Calculated properties

Q: What does HSE03 give for HfTiMnNi in P4mm?
A: The electronic density of states near the Fermi level (within about 0.2 eV) is 0.516 states/eV per atom and the Fermi-surface average of v$_{F}$ is 4.002 10⁵ m/s.

Task: estimate the DFT-r2SCAN result for Sc$_{3}$GaN$_{4}$ (scandium gallium nitride) in Pmmm, no. 47.
Answer: lattice constant a 3.145 angstrom, lattice parameter b 4.485 angstrom, unit-cell edge length c 6.245 angstrom, theoretical density 4.912 g/cm3, mean nearest-neighbour distance 2.201 angstrom and shortest Sc nearest-neighbour distance 2.194 angstrom

Q: What does DFT-PBEsol give for the Rh-Ni-Mg-In compound RhNiMgIn in Pmmm, no. 47?
A: The electronic density of states near the Fermi level (within about 0.4 eV) is 0.361 states/eV per atom and the maximum zone-centre phonon frequency ω$_{max}$ of the modelled cell is 328.9 cm^-1.

Task: estimate the DFT-PBEsol result for Cd$_{5}$S$_{3}$Se$_{2}$ in Immm, no. 71.
Answer: volume 20.7 Å³ per atom